Calculated properties

According to HISS, the Si dangling bond backed by Si_2O, with added OH, in the interface region of HfSiO₄ on a Si(001) substrate (in the silicon, 0.7 Å away from interface 1 with HfSiO₄, top (001) face) (remark: one site in one model; shallow levels aren't counted; a lower structure may be missing) has a stable charge across the gap of Si of 0.00 e. At the DFT-r2SCAN level, an O vacancy with added NH near the interface of SiO2 on Si(001) (model 2) (0.2 angstroms inside the SiO₂ (amorphous) from interface 1) (remark: one site in one model; shallow levels aren't counted) shows a stable charge across the gap of Si of 0.00 e. According to TASK, O interstitial near the Si(001) interface with Si₄O₅N₂ (2.3 Å into the Si from interface 1, bonded to 2 Si at charge 0) (remark: one site in one model; shallow levels aren't counted) has a stable charge across the gap of Si of 0.00 e. At the DFT-r2SCAN level, substitutional N on the Si site near the Si(001) surface covered with HfO₂ (in the silicon, 1.8 Å away from interface 1 with HfO₂, top (001) face) (remark: one site in one model; shallow levels aren't counted; includes a wider rearrangement of the stack) shows a stable charge across the gap of Si of -1 e.